Bi₆MgO₁₆S₂ (C2), Sn substitutional on Bi, site 4c at 0.15 0.51 0.65, in the growth that favours it most by r²SCAN with HSE06 band edges -> defect formation enthalpy with the Fermi energy at midgap 1.78 eV
hexagonal BTO, missing Ba atom, site 4f at 1/3 2/3 0.1, in the growth that favours it most by r²SCAN with HSE06 band edges (remark: The perfect crystal gains by a distortion that a defect or a carrier set off in another calculation, so it is probably unstable at 0 K, and these numbers are for the undistorted form) -> defect formation enthalpy with the Fermi energy at midgap 1.46 eV